Formula	Symmetry	Method	Remark	Maximum zone-center phonon frequency (no LO-TO splitting) [cm-1]
ZnInGaTe2Se2	C2	r2SCAN+rVV10	without LO-TO splitting	237
MgV$_4$O$_{10}$	Amm2	r2SCAN+U	without LO-TO splitting	1095
FeTi4(PO4)6	P-1	r2SCAN+U	without LO-TO splitting	1264
DyCuOSe	P4/nmm	r²SCAN	without LO-TO splitting	539